rutile molybdenum dioxide (P4₂/mnm, no. 136), (001) facet, 6.7 Å thick film by r²SCAN+rVV10 -> work function 4.2 eV [measured: MoO2 (P21/c): work function = 5.9 eV (photoemission spectroscopy)]
carbon (C) (Fd3̄m, no. 227) by DFT (LDA) -> shear modulus (Hill average) 545.0 GPa, Young's modulus (Hill average) 1179 GPa, elastic constant C11 1107 GPa, elastic constant C12 150.6 GPa, elastic constant C44 594.6 GPa, Poisson's ratio (Hill average) 0.082 [measured: shear modulus = 535.7 GPa (diamond, 298 K, isotropic average), Young's modulus = 1143 GPa (diamond, polycrystal, 300 K, CVD diamond), C11 = 1076 GPa (diamond, 300 K), C12 = 125.2 GPa (diamond), C44 = 576 GPa (cubic, single crystal), Poisson's ratio = 0.07 (diamond, indenter)]
HfNb₂Mo₃N₆ (P6̄m2, no. 187), C_N (site 1 of 3), x_C = 16.7% by PBE+SOC -> density of states within about 0.4 eV of the Fermi level 0.416 states/eV per atom
ordered In₀.₅Ga₀.₂₅Al₀.₂₅P (Cm, no. 8), (010) facet, 4.0 Å thick film by DFT-PBE -> ionization potential 5.6 eV
K₂BiSbTe₄ (C2/m, no. 12), (010) facet, 4.5 Å thick film by DFT-PBEsol -> mean distance to the nearest neighbour 2.972 Å, distance between the film's outermost nuclei 2.534 Å, shortest distance between two atoms 2.774 Å
cubic perovskite KBiO3 (Pm-3m) by PBE+D3(BJ) -> computed band gap 0.0 eV [measured: KBiO3 (phase not stated): band gap = 2.04 eV]
ordered Cd₀.₅Hg₁.₅PbS₁.₅Se₁.₅ (P31m, no. 157) by PET-OMat-S (machine-learned potential) (remark: doubtful: the cell and its end members may not have kept one structure) -> energy of mixing from CdHgSSe and PbHgSSe in the P3m1 structure 2.321 meV/atom
tetragonal indium monotelluride by DFT-r2SCAN (remark: doubtful: it includes the strain energy of another functional's geometry) -> energy of formation -0.4 eV per atom [measured: formation enthalpy = -17.2 kcal/mol (298 K)]